First-principles data

compound & symmetry & functional & length of lattice vector a [Å] & c-axis lattice parameter [Å] \\
\hline
TaFePt$_2$ & P4/mmm & DFT-PBEsol & 3.797 & 3.954 \\